compound & system & functional & remark & binding energy to a neighboring Cu vacancy (positive = attractive) [eV] & energy barrier for hopping into an adjacent Cu vacancy [eV] \\
\hline
Cu-site V in amorphous Cu$_{50}$Ta$_{50}$ & mean over sites & RPBE on r²SCAN geometries & not checked against measurements; a learned potential made the glass; only 1 site gave a value; sites were chosen for an easy hop of the host's atom & -0.12 & 0.94 \\